First-principles data

- near-interfacial V_O defect with one N atom added, a-Al₂O₃ on a-InGa₃Zn₂O₈, z = 0.8 Å into amorphous InGa₃Zn₂O₈, with z = 0 at interface 2: TASK (remark: one site in one model; shallow levels aren't counted; includes a wider rearrangement of the stack) stable charge with the Fermi level at the VBM of amorphous InGa3Zn2O8 4 e, stable charge with the Fermi level at the CBM of amorphous InGa3Zn2O8 -1 e